{"compound": "Li2IrF6", "space_group": "P42/mnm", "method": "DFT (r2SCAN)", "formation enthalpy [eV/atom]": -2.40}
{"compound": "Na2BiPuS4", "space_group": "#10", "method": "DFT (r2SCAN)", "formation enthalpy [eV/atom]": -1.41}
{"compound": "SrLaZn2Si2", "space_group": "#164", "method": "DFT (r2SCAN)", "formation enthalpy [eV/atom]": -0.62}
{"compound": "Zn3Al2", "space_group": "R-3m", "method": "DFT (r2SCAN)", "formation enthalpy [eV/atom]": 0.03}
{"compound": "YAgAu6", "space_group": "C2/m", "method": "DFT (r2SCAN)", "formation enthalpy [eV/atom]": -0.38}
{"compound": "La7Ir2Te2", "space_group": "#44", "method": "DFT (r2SCAN)", "formation enthalpy [eV/atom]": -1.00}
{"compound": "V3Mo4", "space_group": "#148", "method": "DFT (r2SCAN)", "formation enthalpy [eV/atom]": -0.13}
{"compound": "La4Co2Ni5", "space_group": "P2/m", "method": "DFT (r2SCAN)", "formation enthalpy [eV/atom]": -0.11}
{"compound": "V5Ge3C", "space_group": "#193", "method": "DFT (r2SCAN)", "formation enthalpy [eV/atom]": -0.47}
{"compound": "C6HOF5", "space_group": "P21/c", "method": "r2SCAN+rVV10", "formation enthalpy [eV/atom]": -0.87}
{"compound": "C8H18F6O6P2S2", "space_group": "#166", "method": "r2SCAN+rVV10", "formation enthalpy [eV/atom]": -0.77}
{"compound": "RbLiCaI4", "space_group": "#11", "method": "r2SCAN+rVV10", "formation enthalpy [eV/atom]": -1.63}
{"compound": "Rh4AuAl5", "space_group": "#123", "method": "DFT (r2SCAN)", "formation enthalpy [eV/atom]": -0.98}
{"compound": "K2BiPuO6", "space_group": "#225", "method": "r2SCAN+U", "formation enthalpy [eV/atom]": -2.06}
{"compound": "C28H28Cl2Sn2", "space_group": "P-1", "method": "r2SCAN+rVV10", "formation enthalpy [eV/atom]": -0.04}
{"compound": "Sc3Ni2Au", "space_group": "#123", "method": "DFT (r2SCAN)", "formation enthalpy [eV/atom]": -0.59}
{"compound": "Cs2RbRuO4", "space_group": "#5", "method": "DFT (r2SCAN)", "formation enthalpy [eV/atom]": -1.41}
{"compound": "BaNiTiS3", "space_group": "#63", "method": "DFT (r2SCAN)", "formation enthalpy [eV/atom]": -1.60}
{"compound": "TlInI2", "space_group": "#38", "method": "r2SCAN+rVV10", "formation enthalpy [eV/atom]": -0.62}
{"compound": "Na2BaCd2Sn2", "space_group": "#166", "method": "DFT (r2SCAN)", "formation enthalpy [eV/atom]": -0.46}
{"compound": "Rb6ZnS4", "space_group": "#186", "method": "r2SCAN+rVV10", "formation enthalpy [eV/atom]": -1.26}
{"compound": "V2Co2Ir", "space_group": "#127", "method": "DFT (r2SCAN)", "formation enthalpy [eV/atom]": -0.18}
{"compound": "Sc2Ni2Cu", "space_group": "#15", "method": "DFT (r2SCAN)", "formation enthalpy [eV/atom]": -0.39}
{"compound": "Ni2InAs", "space_group": "Pbcm", "method": "DFT (r2SCAN)", "formation enthalpy [eV/atom]": -0.26}